Simulation summary

Task: estimate the DFT (PBEsol) result for ZrO2:(Mg,W) in the polar Pca2₁ phase, on 3.12% and 3.12% of cation sites respectively (fully relaxed, single Zr30MgWO64 SQS) (remark: not checked against measurements).
Answer: B_H 196 GPa and arithmetic mean of the Voigt and Reuss shear moduli 99 GPa

Task: estimate the DFT-LDA result for polar orthorhombic (Pca21) ZrO2 with Sr on 3.12% of the cation sites and compensating vacancies on 1.56% of the O sites (clamped to the polar phase's (111) plane at +2% biaxial strain, in its own lowest orientation, one quasi-random Zr31SrO63 cell) (remark: not checked against measurements).
Answer: relative energy with respect to the ferroelectric Pca2_1 film 0.0 meV per formula unit

Task: estimate the DFT-LDA result for polar orthorhombic (Pca21) ZrO2 with Ce on 12.5% of the cation sites, with the dopants filling adjacent cation planes in turn, normal to the polar phase's c axis (stress-free, Zr28Ce4O64 cell) (remark: not checked against measurements).
Answer: calculated bandgap energy (counting any defect levels) 2.10 eV

Q: What does RPBE//rev-vdW-DF2 give for CH2CHCH2 adsorbed on CoAl(110) exposing both Al and Co atoms (remark: the same calculation in rev-vdW-DF2 missed its lab check)?
A: The ΔE_form (ref. CH4(g) and H2(g)) is 3.09 eV.

Task: estimate the r2SCAN+rVV10 result for the etch step *GaF + *N + HF(g) + H2O(g) → *GaF-F + *N-H + H2O(g) (HF splitting its H-F bond over GaF and N, with H2O as the proton's relay) on GaN(10-10), with one F on each top Ga and one H on each top N (surface unit cell of 0.99 nm²) (remark: not checked against measurements).
Answer: combined adsorption energy of the two reactant molecules before reaction (negative = exothermic) -1.35 eV, overall reaction energy, separated reactants to separated products 0.14 eV and ΔE from separated reactants to adsorbed products, prior to desorption 0.73 eV

Q: What does r2SCAN+rVV10//rev-vdW-DF2 give for cyclo[CCHCH2CHCHCHCHCH]* → cyclo[CCCH2CHCHCHCHCH]* + H* on Cu(111) (remark: the same calculation in rev-vdW-DF2 missed its lab check)?
A: The forward activation barrier from the adsorbed reactant is 1.11 eV.

Q: What does optB88-vdW//rev-vdW-DF2 give for the elementary step CH2CHC* → CHCHC* + H* over the silicon-terminated (021) facet of C49-phase TiSi2 (axis convention a < c < b) (remark: the same calculation in rev-vdW-DF2 missed its lab check)?
A: The forward activation barrier from the adsorbed reactant is 0.99 eV.

Q: What does r2SCAN+rVV10 give for a Si atom (bonded to 2 F, and to Co and Si of the surface) of intact adsorbed SiF2 on Si-terminated bare CoSi2(111) surface (outermost trilayer Si-Co-Si) (adsorbed at an areal density of 0.91/nm²)?
A: The bond length d(Si-F) is 1.59 angstrom, the interatomic distance of the Si-Co bond (adsorbate to substrate) is 2.16 angstrom, the Si–Si bond length to the surface is 2.40 angstrom and the Δz above the uppermost heavy atom of the adsorbate-free surface is 1.6 angstrom.

Q: What does r2SCAN meta-GGA give for an In atom (neighbours O at 2.08, 2.13, 2.14 and 2.19 Å; nearest metal Zn at 3.09 Å; 1.88 Å from the defect) at an O vacancy (charge +1; the missing O was bonded to 4 In; nearest metals In at 1.9 Å, In at 2.1 Å, In at 2.5 Å, Zn at 2.9 Å and In at 2.9 Å) in amorphous indium zinc oxide with an atomic In:Zn ratio of 1:2 (remark: a learned potential made the glass; it may ionize in a larger cell; this form is never the stable one in HSE06)?
A: The integrated s spin density within the atom's PAW sphere is 0.030 electrons, the p-orbital spin population in the atom's PAW sphere is 0.020 electrons and the l = 2 spin population in the atom's PAW augmentation sphere is 0.010 electrons.

Task: estimate the r2SCAN meta-GGA result for an O atom (bonded to 1 Ga and 3 Zn; 3.66 Å from the defect) at an O vacancy holding one H (charge -1; as H on metal; the missing O was bonded to 4 Zn; nearest metals Zn at 1.6 Å, Zn at 1.8 Å, Zn at 1.9 Å, Zn at 2.1 Å and Zn at 2.9 Å) in amorphous Ga-Zn oxide (Ga:Zn = 1:2) (remark: such values missed their lab check; a learned potential made the glass; it may ionize in a larger cell; metals trap two of the electrons, and in HSE06 such forms are almost never as stable as charge +1).
Answer: ¹⁷O quadrupole coupling constant (C_Q) -3.84 MHz and quadrupolar asymmetry parameter η_Q 0.24

Task: estimate the HSE06 + Boltzmann transport with a constant mean free path result for La3Sn5 [Cmcm, no. 63] (r2SCAN-optimized geometry with lattice parameters b < a < c) (remark: the same calculation in r2SCAN missed its lab check).
Answer: apparent charge-carrier density from the modulus of the mean Hall constant at 295 K 0.838 ×10²² cm⁻³ and Hall mobility per nm of mean free path at 295 K 2.68 cm² V⁻¹ s⁻¹

Q: What does r2SCAN meta-GGA give for an O atom (bonded to 2 In and 2 Zn; 2.78 Å from the defect) at interstitial H (charge -1; as H on metal; nearest metals Zn at 1.7 Å, In at 2.1 Å, Zn at 2.9 Å, Ga at 3.0 Å and In at 3.2 Å) in InGaZnO4 in the amorphous state (remark: such values missed their lab check; a learned potential made the glass; usually not the lowest form at this charge; includes a lasting rearrangement of the glass)?
A: The ¹⁷O quadrupole coupling constant (C_Q) is 2.13 MHz and the quadrupolar asymmetry parameter η_Q is 0.49.